First-principles data

- CaMg₂UN₄ in #139: r2SCAN lattice thermal conductivity in its best direction at 300 K by the Boltzmann equation in r2SCAN 8.48 W/(m K)
- SrLa₂Se₄ in #122: r²SCAN+rVV10 lattice thermal conductivity in its best direction at 300 K by the Boltzmann equation in r2SCAN 1.79 W/(m K)
- W3MoSe8 in P-6m2: r²SCAN+rVV10 lattice thermal conductivity in its best direction at 300 K by the Boltzmann equation in r2SCAN 53.93 W/(m K)
- Y₂ScN₃ in #164: r2SCAN lattice thermal conductivity in its best direction at 300 K by the Boltzmann equation in r2SCAN 12.13 W/(m K)